Calculated properties

Task: estimate the PET-OMat-S (machine-learned potential) result for Mo4Nb3Ta [Pmmm, orthorhombic].
Answer: formation enthalpy -0.11 eV/atom

Q: What does vdW-DF2 give for Ga3InAs2Sb2 [R3m, rhombohedral]?
A: The formation enthalpy is -0.18 eV/atom.

Q: What does SevenNet-0 (machine-learned potential) give for WNb2HfN4 [Pmm2, orthorhombic]?
A: The formation enthalpy is -0.95 eV/atom.

Task: estimate the DFT (r2SCAN) result for TaNb2Mn3 [P4/mmm].
Answer: formation enthalpy -0.04 eV/atom

Q: What does SevenNet-l3i5 (machine-learned potential) give for GaTaZr [P4/nmm, tetragonal]?
A: The formation enthalpy is -0.35 eV/atom.

Task: estimate the r2SCAN+rVV10 result for Fe6Ta3ZrHf2 [Cmmm, orthorhombic].
Answer: formation enthalpy -0.07 eV/atom

Task: estimate the OFR2 result for Zn4NiY [P-6m2, hexagonal].
Answer: formation enthalpy -0.37 eV/atom

Q: What does r2SCAN+D3(BJ) give for Be2Ge2PAs3 [C2, monoclinic]?
A: The formation enthalpy is -0.26 eV/atom.

Q: What does DFT (r2SCAN) give for In2TlCsI4 [P2/m, monoclinic]?
A: The formation enthalpy is -0.98 eV/atom.

Q: What does DFT (r2SCAN) give for MgRb2SiSe4 [I-42m, tetragonal]?
A: The formation enthalpy is -1.21 eV/atom.

Q: What does DFT-PBEsol give for CuAu-ordered GaInP2 [P-4m2, tetragonal]?
A: The formation enthalpy is -0.28 eV/atom.

Q: What does SevenNet-0 (machine-learned potential) give for GaCuNb4 [I422, tetragonal]?
A: The formation enthalpy is -0.12 eV/atom.